Within WC, HfSi (P6₃/mmc, #194) (remark: doubtful) is found to have a D(E) averaged from about 0.2 eV below to about 0.2 eV above EF of 0.291 states/eV per atom and an average Fermi velocity of 4.900 10⁵ m/s.